Calculated properties

monoclinic Ag2 C3 Cu1 N3 S2 Se1 [Cm, no. 8]
functional: r2SCAN+D4
one-third of the trace of the high-frequency dielectric tensor: 3.744
n∞ (orientational average): 1.935

monoclinic Lu1 O4 Sb1 [C2/c, no. 15]
functional: DFT-PBEsol
one-third of the trace of the high-frequency dielectric tensor: 4.678
n∞ (orientational average): 2.163

In2AlBP4 [I-42m]
functional: DFT (r2SCAN)
one-third of the trace of the high-frequency dielectric tensor: 9.719
n∞ (orientational average): 3.118

rhombohedral Ca1 Se1 Te3 Zn3 [R3m, no. 160], (0001) in-plane biaxial strain of +1.6%, no out-of-plane cell relaxation
functional: DFT-PBEsol
remark: doubtful
one-third of the trace of the high-frequency dielectric tensor: 7.573
n∞ (orientational average): 2.752

orthorhombic Ge1 Si5 [Imm2, no. 44], uniaxially strained by -0.75% along [010]
functional: DFT-PBEsol
remark: doubtful
one-third of the trace of the high-frequency dielectric tensor: 13.86
average lattice thermal conductivity at 300 K: 53.17 W/(m·K)
κl,avg (300 K, no isotope scattering): 57.85 W/(m·K)
n∞ (orientational average): 3.723

cubic Be1 S4 Zn3 [P-43m, no. 215], +1.6% axial strain along [001] at fixed cross-section
functional: N12
one-third of the trace of the high-frequency dielectric tensor: 5.341
n∞ (orientational average): 2.311
extraordinary minus ordinary refractive index: 0.013

monoclinic Ga1 O4 Rb2 Sc1 [P2/m, no. 10]
functional: DFT (LDA)
one-third of the trace of the high-frequency dielectric tensor: 4.139
n∞ (orientational average): 2.034

monoclinic K2 Se1 Sn1 Te1 [P2_1/m, no. 11]
functional: DFT (r2SCAN)
one-third of the trace of the high-frequency dielectric tensor: 5.926
n∞ (orientational average): 2.434

tetragonal Ba1 Ca1 H2 N2 [I4_1md, no. 109]
functional: DFT (LDA)
one-third of the trace of the high-frequency dielectric tensor: 5.054
n∞ (orientational average): 2.248

cubic Cl6 Fr2 Ga1 Na1 [Fm-3m, no. 225]
functional: r2SCAN+D3(BJ)-ATM
one-third of the trace of the high-frequency dielectric tensor: 2.942
n∞ (orientational average): 1.715
extraordinary minus ordinary refractive index: 0.000

tetragonal Cu1 Ga1 Mg2 Se4 [I-42m, no. 121], uniaxially strained by +2.4% along [110]
functional: DFT-PBEsol
remark: doubtful
one-third of the trace of the high-frequency dielectric tensor: 7.387
n∞ (orientational average): 2.718

tetragonal Be4 Cs1 P3 [P4/mmm, no. 123], uniaxially strained by +2% along [100]
functional: DFT-PBEsol
remark: doubtful
one-third of the trace of the high-frequency dielectric tensor: 8.827
n∞ (orientational average): 2.971